Simulation summary

crystal & method & reactant Ga-I distance to the leaving group [Å] & Wiberg-Mayer bond order to the leaving group (total) & relaxed stretching force constant of the bond being broken [N/m] & Σq_Bader over the atoms of the leaving ligand, reactant state [e] & vertical bond dissociation energy, electronic energy only [kJ mol⁻¹] \\
\hline
gas-phase reaction GaCl2I → GaCl2 + I & PBE0-D3(BJ) & 2.443 & 1.14 & 187 & -0.34 & 311 \\